| crystal | symmetry | system | method | result |
|---|---|---|---|---|
| Ag1 K5 O2 Te1 | P4/mmm, #123 | - | MACE-MPA-0 (machine-learned potential) | elastic constant C44 7.38 GPa; Poisson's ratio (Hill average) 0.295; longitudinal speed of sound in a polycrystal 3.689 km/s; transverse speed of sound in a polycrystal 1.988 km/s; elastic Debye temperature 210.4 K |
| Al1 Co1 Pt1 Ti1 | F$\bar{4}$3m, #216 | - | SCAN | density of states within about 0.2 eV of the Fermi level 0.197 states/eV per atom; mean Fermi velocity 2.771 10⁵ m/s; spin polarisation near the Fermi level 69.94 %; largest spin moment on one atom 1.705 μB |
| Cu1 K5 O2 Te1 | P4/mmm, #123 | - | MACE-MPA-0 (machine-learned potential) | formation energy -1.15 eV/atom |
| TiCr2AlC2 | P63/mmc | +2.25% shear strain between [11-20] and [0001] | HSE06 | density of states within about 0.4 eV of the Fermi level 0.259 states/eV per atom; spin polarisation near the Fermi level 17.82 %; largest spin moment on one atom 2.135 μB |
| Ba1 K1 P1 | F$\bar{4}$3m, #216 | +2.4% equibiaxial strain in (110), other strain components zero | rSCAN | mean electron effective mass 0.26 m_e |
| Ni5 V1 | F$\bar{4}$3m, #216 | in the TaNi$_{5}$ lattice | AM05 | density of states within about 0.2 eV of the Fermi level 0.920 states/eV per atom |
| TaRh3 | P63/mmc | - | SG4 | density of states within about 0.2 eV of the Fermi level 0.641 states/eV per atom |
| Al5 Co6 Nb1 | Cmmm, #65 | - | PBEsol | bulk modulus 194 GPa |